* KCuCl2 in R-3m: optB88-vdW calculated E_gap 3.0 eV
* Fe8Co2SnGe in I4/mmm: HSE06 hybrid DFT formation energy per atom 0.0 eV/atom